{"compound": "surface reaction Al(CH3)3(a) → Al(CH3)2(a) + CH3(a) on Al-terminated RuAl(100) with Cl preadsorbed at 5.6 atoms nm⁻²", "system": "surface cell area 1.07 nm²", "method": "r²SCAN+rVV10//rev-vdW-DF2", "remark": "this method puts whole depositions too far uphill; the search may have missed a lower arrangement of the layer", "ΔE of reaction with adsorbates at infinite separation [eV]": -0.02}
{"compound": "Cl at the Σ9 (114)[1-10] symmetric tilt grain boundary in fcc Ir", "system": "0.8 solute atoms per nm²", "method": "RPBE", "remark": "the same calculation in r2SCAN missed its lab check; a lower structure may exist", "most negative segregation energy among the sites, from the most stable site in bulk Ir (negative = attractive) [eV]": -2.00}
{"compound": "Si", "system": "complex of Se at a substitutional site and Se at a substitutional site, charge state +1, total spin 1/2, approximate point group D3d (-3m)", "method": "r²SCAN on HSE06 geometries", "remark": "probably depends on the cell's size; sensitive to the k-mesh", "spin population summed over all Se atoms [electrons]": 0.03, "spin population summed over all Si atoms [electrons]": 0.97}
{"compound": "an α-In2Se3-type monolayer of Ga2Se3", "system": "at -1% biaxial strain, in a form with sixfold metals and the middle anion off-centre, on the polar form's lattice", "method": "PBEsol", "remark": "not checked against measurements; the gap closes away from the polar form, so it's sensitive to the k-mesh", "total energy minus that of the polar structure [meV per 5-atom cell]": 104.34}
{"compound": "a-InGaO (In:Ga = 1:5)", "system": "O atom (bonded to 3 Ga; 2.86 Å from the defect) at interstitial H (charge -1; as a hydroxyl; nearest metals Ga at 2.4 Å, Ga at 2.6 Å, Ga at 2.7 Å, Ga at 2.7 Å and Ga at 2.8 Å)", "method": "r²SCAN", "remark": "such values missed their lab check; a learned potential made the glass; metals trap two of the electrons, and in HSE06 such forms are almost never as stable as charge +1", "¹⁷O C_Q [MHz]": 6.27, "quadrupole asymmetry parameter η": 0.29}
{"compound": "gaseous Mo(O)EtCl", "system": "name: chloro(ethyl)oxomolybdenum", "method": "binary-encounter-Bethe (BEB) theory on G0W0 levels//ωB97X-D3(BJ)", "remark": "not checked against measurements; a ground state's spin is unsure", "Maxwellian electron-impact ionization rate coefficient at Te = 2 eV [m³/s]": 7e-16, "Maxwellian electron-impact ionization rate coefficient at Te = 3 eV [m³/s]": 4.5e-15, "Maxwellian electron-impact ionization rate coefficient at Te = 5 eV [m³/s]": 2.5e-14, "Maxwellian electron-impact ionization rate coefficient at Te = 10 eV [m³/s]": 1.2e-13}
{"compound": "melt-quenched amorphous InGaZnO4 (quench rate 3 K/ps)", "system": "O atom (neighbours In at 2.06 Å (which has 5 O), Zn at 2.07 Å (5 O), In at 2.19 Å (6 O), In at 2.55 Å (6 O)), defect-free, melt-quenched sample 6, broadened by 1 eV, energy scale aligned to the experimental peak of ZnO", "method": "r²SCAN with half a core hole", "remark": "such values missed their lab check; a learned potential made the glass", "O K-edge onset energy (σ = 0.25 Mb) [eV]": 531.30, "centroid energy of the O K-edge absorption spectrum between 528 and 548 eV [eV]": 538.32, "photon energy of the 1st of 4 absorption maxima at the oxygen K edge [eV]": 534.1, "E_peak (O K-edge XAS, 2nd of 4 peaks) [eV]": 536.6, "hν at O K-edge XAS peak 3 of 4 [eV]": 542.6, "O K-edge XANES peak energy (peak 4 of 4) [eV]": 544.2}
{"compound": "reaction Zr(CH3O)(MeCp)2(CH3)* + H* → Zr(CH3O)(MeCp)(CH3)* + MeCpH* on Si-terminated ZrSi2(021) (axes c < a < b)", "system": "MeCpH: 1-methylcyclopentadiene", "method": "harmonic transition-state theory on r²SCAN+rVV10//rev-vdW-DF2", "remark": "the same calculation in rev-vdW-DF2 missed its lab check on barriers; the path may rise further; only an estimate, as no saddle converged", "log10 of the forward rate constant in s⁻¹ at 200 °C, per site at unit coverages": -12.4, "log10 of the forward rate constant in s⁻¹ at 300 °C, per site at unit coverages": -7.9, "log10 of the forward rate constant in s⁻¹ at 400 °C, per site at unit coverages": -4.7, "common logarithm of the rate constant of the back reaction in s⁻¹ per site, at 300 °C and unit coverages": -10.6}